r2SCAN+rVV10 run on zinc-blende InSb (F-43m) finished: bulk elastic modulus = 46 GPa; vs expt.: bulk modulus = 46.2 GPa
DFT-PBEsol run on Sc4Ag3Ga intermetallic (P4/mmm) finished: bulk elastic modulus = 91 GPa
r2SCAN+rVV10 run on RbCaAs (rubidium calcium arsenide) (P4/nmm) finished: bulk elastic modulus = 24 GPa
DFT-r2SCAN run on Hf2ZrC2 (hafnium zirconium carbide) (R-3m) finished: bulk elastic modulus = 163 GPa
r2SCAN+rVV10 run on thortveitite-type indium germanate finished: bulk elastic modulus = 151 GPa
DFT-r2SCAN run on BiGaTeO6 (P-31c) finished: bulk elastic modulus = 151 GPa
DFT-r2SCAN run on Cu15Si4 (copper silicide) (I-43d) finished: bulk elastic modulus = 164 GPa
r2SCAN+rVV10 run on Cs2NaVO4 (cesium sodium vanadium oxide) (P21/m) finished: bulk elastic modulus = 40 GPa
DFT-r2SCAN run on LaB3O6 (C2/c) finished: bulk elastic modulus = 128 GPa
DFT-r2SCAN run on Bi6NpO12 (bismuth neptunium oxide) (R-3) finished: bulk elastic modulus = 58 GPa
DFT-r2SCAN run on Ag2Au3Ga intermetallic (C2/c) finished: bulk elastic modulus = 120 GPa
r2SCAN+rVV10 run on Ca3Al2As4 (calcium aluminum arsenide) (C2/c) finished: bulk elastic modulus = 56 GPa
DFT-r2SCAN run on BaSrCeZrO6 (P-1) finished: bulk elastic modulus = 137 GPa
r2SCAN+rVV10 run on Al4Sb3As (P-43m) finished: bulk elastic modulus = 61 GPa
r2SCAN+rVV10 run on Y2In (P63/mmc) finished: bulk elastic modulus = 58 GPa
DFT-r2SCAN run on Sm3Ga2Sn3 intermetallic (Cmcm) finished: bulk elastic modulus = 68 GPa